First-principles data

formula, space group, system, measured, method, remark, calculated energy gap [eV]
monoclinic Cu3 P1 S2 Te2, #7, -, -, DFT-PBEsol, doubtful: the gap is so narrow that the bands may be crossed or inverted, 0.09
trigonal Bi2 S6 Sr1, #162, -, -, MN12-SX, -, 0.73
orpiment (As₂S₃), -, -, band gap 2.5 eV (monoclinic), PBE0, -, 3.42
tetragonal Ge1 Mg4 O5, #139, at 15 GPa, -, DFT-PBEsol, -, 0.00
monoclinic Mn8 Se5 Te3, #8, -, -, rVV10, not the ground state, 0.00
XeF4, I4/m, -, -, HSE06+D3, -, 5.30
G-phase MnAl₁₂, -, +1.5% uniaxial strain along [111], -, vdW-DF-C09, -, 0.00
hexagonal CrSi₂, -, "+1% uniaxial strain along [0001], other dimensions held", unstrained CrSi2 (P6222): band gap 0.3 eV (300 K), GW (G₀W₀@PBE), -, 0.52